| Crystal | Symmetry | System | Functional | Result |
|---|---|---|---|---|
| BiSbAs₂ | Pm | neutral antisite Bi on the Sb sublattice (Bi_Sb), 32 atoms per supercell | r2SCAN+SOC | density of states within about 0.4 eV of the Fermi energy 0.147 states/eV per atom |
| IrMoO₅ | Amm2 | - | PBEsol+DMFT | largest screened d-shell local moment in the paramagnetic phase 0.089 μ_B; maximum instantaneous local moment of a d shell 1.582 μ_B |